Simulation summary

Calculations on Ca<sub>2</sub>Mg<sub>5</sub>Zn<sub>4</sub> in Immm, no. 71 with r2SCAN yield a partial DOS of Ca 3d states at E<sub>F</sub> per eV and Ca atom of 0.66 and a partial DOS of Zn 3d states at E<sub>F</sub> per eV and Zn atom of 0.005. With r2SCAN, we obtain for Sc<sub>2</sub>MgAu<sub>2</sub> in P4/mbm, no. 127 a partial DOS of Sc 3d states at E<sub>F</sub> per eV and Sc atom of 1.23 and a partial DOS of Au 5d states at E<sub>F</sub> per eV and Au atom of 0.068. Calculations on TbMn6Sn6 in P6/mmm with r2SCAN yield a partial DOS of Tb 5d states at E<sub>F</sub> per eV and Tb atom of 0.66, a partial DOS of Mn 3d states at E<sub>F</sub> per eV and Mn atom of 0.77, a partial DOS of Sn 5s states at E<sub>F</sub> per eV and Sn atom of 0.060 and a partial DOS of Sn 5p states at E<sub>F</sub> per eV and Sn atom of 0.29. Calculations on Th6Mn23-type Yb<sub>6</sub>Fe<sub>23</sub> with r2SCAN yield a partial DOS of Yb 5d states at E<sub>F</sub> per eV and Yb atom of 0.55, a partial DOS of Yb 4f states at E<sub>F</sub> per eV and Yb atom of 2.81 and a partial DOS of Fe 3d states at E<sub>F</sub> per eV and Fe atom of 0.55. With r2SCAN+rVV10, we obtain for Ag<sub>2</sub>SnSe<sub>3</sub> in Imm2, no. 44 a partial DOS of Ag 4d states at E<sub>F</sub> per eV and Ag atom of 0.022, a partial DOS of Sn 5s states at E<sub>F</sub> per eV and Sn atom of 0.002, a partial DOS of Sn 5p states at E<sub>F</sub> per eV and Sn atom of 0.003 and a partial DOS of Se 4p states at E<sub>F</sub> per eV and Se atom of 0.042. With r2SCAN, we obtain for Ti<sub>4</sub>RhPt<sub>3</sub> in Pm, no. 6 a partial DOS of Ti 3d states at E<sub>F</sub> per eV and Ti atom of 0.77, a partial DOS of Rh 4d states at E<sub>F</sub> per eV and Rh atom of 0.19 and a partial DOS of Pt 5d states at E<sub>F</sub> per eV and Pt atom of 0.14. Calculations on Ce<sub>2</sub>RhIn<sub>8</sub> in P4/mmm, no. 123 with r2SCAN yield a partial DOS of Ce 5d states at E<sub>F</sub> per eV and Ce atom of 0.47, a partial DOS of Ce 4f states at E<sub>F</sub> per eV and Ce atom of 0.91, a partial DOS of Rh 4d states at E<sub>F</sub> per eV and Rh atom of 0.35, a partial DOS of In 5s states at E<sub>F</sub> per eV and In atom of 0.059 and a partial DOS of In 5p states at E<sub>F</sub> per eV and In atom of 0.24. Calculations on LaMgTe2 in Amm2 with r2SCAN+rVV10 yield a partial DOS of La 5d states at E<sub>F</sub> per eV and La atom of 0.23, a partial DOS of La 4f states at E<sub>F</sub> per eV and La atom of 0.041, a partial DOS of Te 5s states at E<sub>F</sub> per eV and Te atom of 0.001 and a partial DOS of Te 5p states at E<sub>F</sub> per eV and Te atom of 0.041. With r2SCAN, we obtain for ScRhZn<sub>11</sub> in C2/m, no. 12 a partial DOS of Sc 3d states at E<sub>F</sub> per eV and Sc atom of 1.18, a partial DOS of Rh 4d states at E<sub>F</sub> per eV and Rh atom of 0.51 and a partial DOS of Zn 3d states at E<sub>F</sub> per eV and Zn atom of 0.008. Calculations on Pu<sub>3</sub>Sb in Pm-3m, no. 221 with r2SCAN+rVV10 yield a partial DOS of Pu 6d states at E<sub>F</sub> per eV and Pu atom of 0.37, a partial DOS of Pu 5f states at E<sub>F</sub> per eV and Pu atom of 3.50, a partial DOS of Sb 5s states at E<sub>F</sub> per eV and Sb atom of 0.011 and a partial DOS of Sb 5p states at E<sub>F</sub> per eV and Sb atom of 0.11. Calculations on Rh<sub>3</sub>ZnGa<sub>2</sub> in P-3m1, no. 164 with r2SCAN yield a partial DOS of Rh 4d states at E<sub>F</sub> per eV and Rh atom of 0.33, a partial DOS of Zn 3d states at E<sub>F</sub> per eV and Zn atom of 0.009, a partial DOS of Ga 4s states at E<sub>F</sub> per eV and Ga atom of 0.016 and a partial DOS of Ga 4p states at E<sub>F</sub> per eV and Ga atom of 0.084. Calculations on BaSrMgAg in F-43m, no. 216 with r2SCAN yield a partial DOS of Ba 5d states at E<sub>F</sub> per eV and Ba atom of 1.17, a partial DOS of Sr 4d states at E<sub>F</sub> per eV and Sr atom of 1.08 and a partial DOS of Ag 4d states at E<sub>F</sub> per eV and Ag atom of 0.041. Calculations on Ca<sub>3</sub>Ag<sub>6</sub>Sn<sub>5</sub> in Immm, no. 71 with r2SCAN yield a partial DOS of Ca 3d states at E<sub>F</sub> per eV and Ca atom of 0.37, a partial DOS of Ag 4d states at E<sub>F</sub> per eV and Ag atom of 0.069, a partial DOS of Sn 5s states at E<sub>F</sub> per eV and Sn atom of 0.042 and a partial DOS of Sn 5p states at E<sub>F</sub> per eV and Sn atom of 0.61. With r2SCAN, we obtain for Y2Co2Ni15 in R-3m a partial DOS of Y 4d states at E<sub>F</sub> per eV and Y atom of 0.29, a partial DOS of Co 3d states at E<sub>F</sub> per eV and Co atom of 1.26 and a partial DOS of Ni 3d states at E<sub>F</sub> per eV and Ni atom of 0.93. With r2SCAN, we obtain for NbPd<sub>5</sub>As in P4/mmm, no. 123 a partial DOS of Nb 4d states at E<sub>F</sub> per eV and Nb atom of 1.96, a partial DOS of Pd 4d states at E<sub>F</sub> per eV and Pd atom of 0.30, a partial DOS of As 4s states at E<sub>F</sub> per eV and As atom of 0.098 and a partial DOS of As 4p states at E<sub>F</sub> per eV and As atom of 0.42. Calculations on ZrRu<sub>3</sub>Ga<sub>2</sub> in P4/mmm, no. 123 with r2SCAN yield a partial DOS of Zr 4d states at E<sub>F</sub> per eV and Zr atom of 0.17, a partial DOS of Ru 4d states at E<sub>F</sub> per eV and Ru atom of 0.84, a partial DOS of Ga 4s states at E<sub>F</sub> per eV and Ga atom of 0.011 and a partial DOS of Ga 4p states at E<sub>F</sub> per eV and Ga atom of 0.15. With r2SCAN, we obtain for CaMnNiAs<sub>2</sub> in I-4m2, no. 119 a partial DOS of Ca 3d states at E<sub>F</sub> per eV and Ca atom of 0.22, a partial DOS of Mn 3d states at E<sub>F</sub> per eV and Mn atom of 0.48, a partial DOS of Ni 3d states at E<sub>F</sub> per eV and Ni atom of 0.92, a partial DOS of As 4s states at E<sub>F</sub> per eV and As atom of 0.030 and a partial DOS of As 4p states at E<sub>F</sub> per eV and As atom of 0.41. Calculations on UVN2 in Pnma with r2SCAN yield a partial DOS of U 6d states at E<sub>F</sub> per eV and U atom of 0.099, a partial DOS of U 5f states at E<sub>F</sub> per eV and U atom of 0.88, a partial DOS of V 3d states at E<sub>F</sub> per eV and V atom of 0.38 and a partial DOS of N 2p states at E<sub>F</sub> per eV and N atom of 0.029. Calculations on La<sub>2</sub>Y<sub>3</sub>Ni<sub>2</sub> in C2/m, no. 12 with r2SCAN yield a partial DOS of La 5d states at E<sub>F</sub> per eV and La atom of 1.03, a partial DOS of La 4f states at E<sub>F</sub> per eV and La atom of 0.12, a partial DOS of Y 4d states at E<sub>F</sub> per eV and Y atom of 0.86 and a partial DOS of Ni 3d states at E<sub>F</sub> per eV and Ni atom of 0.27. With r2SCAN, we obtain for Ni<sub>4</sub>B<sub>3</sub> in C2/c, no. 15 a partial DOS of Ni 3d states at E<sub>F</sub> per eV and Ni atom of 0.49 and a partial DOS of B 2p states at E<sub>F</sub> per eV and B atom of 0.19. With r2SCAN, we obtain for U3NpOs2 in Cm a partial DOS of U 6d states at E<sub>F</sub> per eV and U atom of 0.23, a partial DOS of U 5f states at E<sub>F</sub> per eV and U atom of 1.28, a partial DOS of Np 6d states at E<sub>F</sub> per eV and Np atom of 0.19, a partial DOS of Np 5f states at E<sub>F</sub> per eV and Np atom of 1.19 and a partial DOS of Os 5d states at E<sub>F</sub> per eV and Os atom of 0.32. Calculations on Cu<sub>3</sub>AgZn<sub>2</sub> in C2/m, no. 12 with r2SCAN yield a partial DOS of Cu 3d states at E<sub>F</sub> per eV and Cu atom of 0.076, a partial DOS of Ag 4d states at E<sub>F</sub> per eV and Ag atom of 0.036 and a partial DOS of Zn 3d states at E<sub>F</sub> per eV and Zn atom of 0.006. With r2SCAN, we obtain for MgCo<sub>6</sub>P<sub>4</sub> in P-6m2, no. 187 a partial DOS of Co 3d states at E<sub>F</sub> per eV and Co atom of 0.55 and a partial DOS of P 3p states at E<sub>F</sub> per eV and P atom of 0.18. With r2SCAN, we obtain for LaZn in Pnma, no. 62 a partial DOS of La 5d states at E<sub>F</sub> per eV and La atom of 0.86, a partial DOS of La 4f states at E<sub>F</sub> per eV and La atom of 0.10 and a partial DOS of Zn 3d states at E<sub>F</sub> per eV and Zn atom of 0.009. Calculations on AuSn<sub>4</sub>As<sub>3</sub> in R3m, no. 160 with r2SCAN+rVV10 yield a partial DOS of Au 5d states at E<sub>F</sub> per eV and Au atom of 0.084, a partial DOS of Sn 5s states at E<sub>F</sub> per eV and Sn atom of 0.066, a partial DOS of Sn 5p states at E<sub>F</sub> per eV and Sn atom of 0.22, a partial DOS of As 4s states at E<sub>F</sub> per eV and As atom of 0.045 and a partial DOS of As 4p states at E<sub>F</sub> per eV and As atom of 0.11. With r2SCAN, we obtain for La4GeSi in Pmmn a partial DOS of La 5d states at E<sub>F</sub> per eV and La atom of 0.83, a partial DOS of La 4f states at E<sub>F</sub> per eV and La atom of 0.11, a partial DOS of Ge 4s states at E<sub>F</sub> per eV and Ge atom of 0.017, a partial DOS of Ge 4p states at E<sub>F</sub> per eV and Ge atom of 0.24 and a partial DOS of Si 3p states at E<sub>F</sub> per eV and Si atom of 0.18. Calculations on V<sub>2</sub>Cr<sub>2</sub>Al in R-3m, no. 166 with r2SCAN yield a partial DOS of V 3d states at E<sub>F</sub> per eV and V atom of 1.13, a partial DOS of Cr 3d states at E<sub>F</sub> per eV and Cr atom of 0.97 and a partial DOS of Al 3p states at E<sub>F</sub> per eV and Al atom of 0.36. Calculations on Mg2In5Ga in Cmcm with r2SCAN yield a partial DOS of In 5s states at E<sub>F</sub> per eV and In atom of 0.15, a partial DOS of In 5p states at E<sub>F</sub> per eV and In atom of 0.34, a partial DOS of Ga 4s states at E<sub>F</sub> per eV and Ga atom of 0.085 and a partial DOS of Ga 4p states at E<sub>F</sub> per eV and Ga atom of 0.39. With r2SCAN, we obtain for Zr<sub>5</sub>In<sub>2</sub>Si<sub>2</sub> in Cmce, no. 64 a partial DOS of Zr 4d states at E<sub>F</sub> per eV and Zr atom of 0.77, a partial DOS of In 5s states at E<sub>F</sub> per eV and In atom of 0.042, a partial DOS of In 5p states at E<sub>F</sub> per eV and In atom of 0.28 and a partial DOS of Si 3p states at E<sub>F</sub> per eV and Si atom of 0.058. Calculations on Mn2VTe4 in C2/m with r2SCAN yield a partial DOS of Mn 3d states at E<sub>F</sub> per eV and Mn atom of 0.12, a partial DOS of V 3d states at E<sub>F</sub> per eV and V atom of 0.78, a partial DOS of Te 5s states at E<sub>F</sub> per eV and Te atom of 0.009 and a partial DOS of Te 5p states at E<sub>F</sub> per eV and Te atom of 0.38. Calculations on Cs<sub>6</sub>PaO<sub>6</sub> in R-3, no. 148 with r2SCAN+rVV10 yield a partial DOS of Pa 6d states at E<sub>F</sub> per eV and Pa atom of 0.008, a partial DOS of Pa 5f states at E<sub>F</sub> per eV and Pa atom of 0.35 and a partial DOS of O 2p states at E<sub>F</sub> per eV and O atom of 0.96. With r2SCAN+rVV10, we obtain for BaYbAsBr in R3m, no. 160 a partial DOS of Ba 5d states at E<sub>F</sub> per eV and Ba atom of 0.037, a partial DOS of Yb 5d states at E<sub>F</sub> per eV and Yb atom of 0.023, a partial DOS of Yb 4f states at E<sub>F</sub> per eV and Yb atom of 2.77, a partial DOS of As 4s states at E<sub>F</sub> per eV and As atom of 0.00, a partial DOS of As 4p states at E<sub>F</sub> per eV and As atom of 0.016 and a partial DOS of Br 4p states at E<sub>F</sub> per eV and Br atom of 0.004.